Calculated properties

crystal  space group  functional  modulus of rigidity [GPa]  Young's modulus [GPa]
intermetallic YMn4Ga4Al4  I4/mmm  r2SCAN meta-GGA  69  163